DFT results

Cd2Zn2Hg2S3Se3 in Cm
functional: DFT-PBEsol
remark: doubtful: the gap is so narrow that the bands may be inverted
orientationally averaged effective hole mass (harmonic average): 0.110 m_e

trigonal Ra4Mg4SbP3H4 in P3m1, trigonal
functional: DFT-HSE06
remark: doubtful
orientationally averaged effective hole mass (harmonic average): 0.971 m_e

hexagonal Ta3TeI7 in P6_3mc, hexagonal, sheet, 1 layer
functional: MGGAC
remark: doubtful
orientationally averaged effective hole mass (harmonic average): 5.575 m_e

Pb2SnSeTe2 in P3m1
functional: DFT-HSE06
remark: doubtful
orientationally averaged effective hole mass (harmonic average): 0.099 m_e

orthorhombic Cs3RbGe2Cl6Br2 in Amm2, orthorhombic
functional: DFT-r2SCAN
orientationally averaged effective hole mass (harmonic average): 0.235 m_e

NaLi3Au4Br8 in R-3m
functional: vdW-DF2
orientationally averaged effective hole mass (harmonic average): 1.473 m_e

hexagonal ZnWN2 in P6_3/mmc, hexagonal
functional: r2SCAN+SOC
orientationally averaged effective hole mass (harmonic average): 0.647 m_e

rhombohedral HfZr3Se4H8 in R3m, rhombohedral
functional: TASK
orientationally averaged effective hole mass (harmonic average): 4.078 m_e

BeZnS2 in Pmn21
functional: v2-sregTM
remark: doubtful
orientationally averaged effective hole mass (harmonic average): 0.736 m_e

rhombohedral TiSnPtS6 in R3, rhombohedral, sheet, 1 layer
functional: r2SCAN+rVV10
orientationally averaged effective hole mass (harmonic average): 0.509 m_e

monoclinic ScSb5Se3Te6 in Cm, monoclinic
functional: DFT-r2SCAN
orientationally averaged effective hole mass (harmonic average): 0.295 m_e

orthorhombic Ag2InAsSe4 in Aem2, orthorhombic
functional: DFT-r2SCAN
remark: doubtful
orientationally averaged effective hole mass (harmonic average): 1.330 m_e